DFT results

## AlH2I* on Cu(111)
detailed balance with unit sticking on RPBE//rev-vdW-DF2 results
remark: the same calculation in rev-vdW-DF2 missed its lab check on binding energies
log10 of the thermal desorption rate constant k_des in s⁻¹ at 200 °C: 6.4
log10 of the thermal desorption rate constant k_des in s⁻¹ at 300 °C: 8.1
log10 of the thermal desorption rate constant k_des in s⁻¹ at 400 °C: 9.3